interstitial O in a heterostructure of amorphous HfO₂ between TiN(001) electrodes, 6.3 Å from the electrode's outer plane at interface 1, in the amorphous HfO₂, 8.6×10¹³ per cm²
functional: LAK
remark: one site in one model; includes a wider rearrangement of the stack; a lone defect's would differ; only one void was searched; not checked against measurements
ΔE_f at the gate-electrode Fermi level, O₂ molecules as reference: -3.91 eV